{"formula": "Ga4Ir2RuSr", "sg": "R-3m", "case": "Au-on-Ru substitution, on 1 of 4 sublattice sites", "xc": "r2SCAN", "substitution energy [eV]": 0.98}
{"formula": "Ga4Ba", "sg": "I4/mmm", "case": "Sr-on-Ba substitution, on 1 of 5 sublattice sites", "xc": "HSE06", "substitution energy [eV]": 0.23}
{"formula": "YAgZrS4", "sg": "Imma", "case": "Se substituting for S (next to 1 Ag, 2 Y and 1 Zr), 1 in 16", "xc": "PET-OMat-S (machine-learned potential)", "substitution energy [eV]": 0.39}
{"formula": "D022 niobium trialuminide", "case": "Co-on-Nb substitution, on 1 of 9 sublattice sites", "xc": "SevenNet-l3i5 (machine-learned potential)", "substitution energy [eV]": 1.08}
{"formula": "CZTS (Cu2ZnSnS4)", "sg": "I-4", "case": "P-on-Zn substitution, on 1 of 4 sublattice sites", "xc": "PBEsol", "substitution energy [eV]": 3.15}
{"formula": "AlNiCoFe", "sg": "F-43m", "case": "Ir-on-Co substitution, on 1 of 8 sublattice sites", "xc": "vdW-DF-cx", "remark": "doubtful: it includes the strain energy of another functional's geometry", "substitution energy [eV]": -0.25}
{"formula": "Pd4CaP2", "sg": "P4_2/mnm", "case": "La-on-Ca substitution, on 1 of 4 sublattice sites", "xc": "N12", "substitution energy [eV]": -1.20}
{"formula": "ZrSiC2", "sg": "P3m1", "case": "Nb substituting for Zr, 1 in 9", "xc": "WC", "remark": "doubtful: it includes the strain energy of another functional's geometry", "substitution energy [eV]": 0.59}